## bare Ta(110), C atom (in C5H12AlO; bonded to 3 H and Al) of reacted AlMe2(OiPr) (split into C5H12AlO (on Ta) and H (on Ta)), coverage 0.81 per nm²
r²SCAN on r²SCAN+rVV10 geometries results
remark: other products may be lower
atoms-in-molecules (AIM) charge on C in the ground state: -0.77 e